| Compound | Symmetry | Functional | Lightness in the CIE L*a*b* color space | CIE a* | CIELAB b* (+ yellow, − blue) | Chroma in the CIE L*a*b* colour space |
|---|---|---|---|---|---|---|
| Ta₃Mo₃N₄ (tantalum molybdenum nitride) | P4mm | r2SCAN meta-GGA | 77 | 0.00 | 4 | 4 |
| InSe₂ (indium selenide) | Cmcm | r2SCAN meta-GGA | 63 | 2 | -5 | 6 |
| Ta₂V₃B₂ (tantalum vanadium boride) | C2/m | r2SCAN meta-GGA | 77 | 1 | 1 | 1 |
| PtIrTe₃ (platinum iridium telluride) | R3̄m | r2SCAN+rVV10 | 76 | 1 | -1 | 2 |